When a Zn atom occupying an In lattice site in AgInGeS4 (space group I-4, tetragonal) (1 in every 5 substituted) is calculated with r2SCAN meta-GGA, the computed widest gap near the Fermi level is 2.063 eV and the computed gap between filled and empty levels is 0.000 eV.
When Te substituting for Nb in ferroelectric LiNbO3 (space group R3c) (7.14% Te) is calculated with DD-RSH-CAM, the computed widest gap near the Fermi level is 3.027 eV, the computed gap between filled and empty levels is 1.784 eV, the net spin moment of the cell is 1 μB and the largest spin moment on one atom is 0.247 μB. As measured, undoped LiNbO3 (R3c) has an optical gap of 3.78 eV (single crystal, indirect, non-reduced crystal, optical absorption).